Simulation summary

Q: What does r2SCAN give for Cs2PbF6 (Fm-3m)?
A: The formation energy per atom is -2.6 eV/atom.

Q: What does r2SCAN give for Ba3Hg4Te (R-3m)?
A: The formation energy per atom is -0.9 eV/atom.

Q: What does r²SCAN+rVV10 give for NaLi2F3 (P-62m)?
A: The formation energy per atom is -3.0 eV/atom.

Q: What does r²SCAN+rVV10 give for NaPb3SbS5 (P1)?
A: The formation energy per atom is -0.7 eV/atom.

Q: What does r2SCAN give for ZrNbCAs (P-3m1)?
A: The formation energy per atom is -1.0 eV/atom.

Q: What does r2SCAN give for Li4Pd3Ag (P-6m2)?
A: The formation energy per atom is -0.3 eV/atom.

Task: estimate the r2SCAN result for NaCa2N (P63/mmc).
Answer: formation energy per atom -0.7 eV/atom

Q: What does r²SCAN+rVV10 give for Cu2ZrCl6 (P-3)?
A: The formation energy per atom is -1.5 eV/atom.

Q: What does r2SCAN give for La3NpO8 (Pm-3m)?
A: The formation energy per atom is -3.4 eV/atom.

Q: What does HSE06 give for RbSbO3 (Pm-3m)?
A: The formation energy per atom is -1.4 eV/atom.

Task: estimate the r²SCAN+rVV10 result for Cs2GeBrCl3 (Aem2).
Answer: formation energy per atom -1.7 eV/atom

Task: estimate the r2SCAN result for W5Si3 (I4/mcm).
Answer: formation energy per atom -0.2 eV/atom
Measurements on it find a formation enthalpy of -134 kJ/mol (single crystal).

Task: estimate the r2SCAN result for MgIr4Al3 (I4/mmm).
Answer: formation energy per atom -0.9 eV/atom

Q: What does PBEsol give for LaRu2P2 (I4/mmm)?
A: The formation energy per atom is -1.1 eV/atom.

Q: What does r2SCAN give for Ca3La2Zn4Te3 (P-3m1)?
A: The formation energy per atom is -1.1 eV/atom.

Q: What does r²SCAN+rVV10 give for TlScTe2 (I4/mcm)?
A: The formation energy per atom is -0.9 eV/atom.